monoclinic AgLaCaTe₃ (010) surface (P2₁/m, monoclinic), 6.5 Å thick layer / DFT-HSE06 (remark: doubtful: it includes the strain energy of another functional's geometry) / surface energy γ 0.69 J m⁻²
rhombohedral Al₃Co₂ (101̄1) surface (R3̄m, rhombohedral), 7.1 Å thick layer / DFT-PBEsol / net magnetization 0.26 μB/atom
tetragonal Zn₂Pt₉Nb (P4/mmm, tetragonal), neutral Pt vacancy (site 4 of 4), 24-site supercell, all Δμ = 0 relative to the elemental phases / r2SCAN+SOC (remark: doubtful: it includes the strain energy of another functional's geometry) / E_form 1.64 eV
V6SnGe (Pm-3), Zn substituting for Ge, 1 in 4 / r2SCAN+D3(BJ) / substitutional energy 1.91 eV
AlB2-type TiB2 (P6/mmm), (10-11) surface, 10.1 Å film / DFT (LDA) / mean density of states in a window of roughly ±0.2 eV centred on E_F 0.317 states/eV per atom
trigonal MoTaN₂ (112̄0) surface (P3̄m1, trigonal), 5.7 Å thick layer / DFT-PBEsol / mean density of states in a window of roughly ±0.2 eV centred on E_F 0.512 states/eV per atom
tetragonal AlRhRuNb (110) surface (P4mm, tetragonal), 4.2 Å thick layer / DFT-HSE06 / electron work function 4.52 eV
hexagonal Ga₄Co₂Zr₃ (P6̄, hexagonal), neutral antisite Ga on the Co sublattice (next to 3 Ga and 6 Zr), 27-site supercell, all Δμ = 0 relative to the elemental phases / r2SCAN+rVV10 (remark: doubtful: it includes the strain energy of another functional's geometry) / E_form -0.55 eV
TaCoTe2 (P21/c), P substituting for Te (5-fold site), 1 in 16 / HSE06+D3(BJ) (remark: doubtful: the run may have ended in a false, metastable or unconverged electronic or spin state) / mean density of states in a window of roughly ±0.4 eV centred on E_F 0.355 states/eV per atom
orthorhombic MoVB₂ (Pmc2₁, orthorhombic) / DFT-HSE06 / E_f -0.77 eV atom⁻¹
monoclinic GeSi₇C₇Sn (Cm, monoclinic), neutral C vacancy (site 5 of 7), 48-atom simulation cell / optB88-vdW / mean density of states in a window of roughly ±0.4 eV centred on E_F 0.029 states/eV per atom
La3Pt2NiIn3 (P-62m), (10-10) surface, 19.7 Å film / DFT (LDA) / electron work function 3.12 eV
KBiTe2 (R-3m), (11-20) surface, 4.5 Å film / TM / valence band maximum below the vacuum level 4.48 eV
magnesium oxide (MgO), Se on the Mg site, site fraction 1/27 / DFT-r2SCAN / unit-cell edge length a 4.243 Å / average distance from the impurity site to the 6 nearest atoms 2.291 Å / change in cell volume per atom 2.736 %
rhombohedral NiPdCo₃ (R3m, rhombohedral), Fe on the Co site (next to 9 Co and 3 Ni), 16.7% Fe-doped / r2SCAN-L / mean density of states in a window of roughly ±0.4 eV centred on E_F 1.022 states/eV per atom / spin polarization around the Fermi energy -67.14 % / largest atomic spin magnetic moment 2.656 μ_B
rhombohedral lithium azide (LiN₃) (R3̄m, rhombohedral), O on the N site (1-fold site), site fraction 1/24 / DFT-r2SCAN (remark: doubtful: the cell's symmetry or starting geometry may have kept it from a lower structure) / substitutional energy 0.96 eV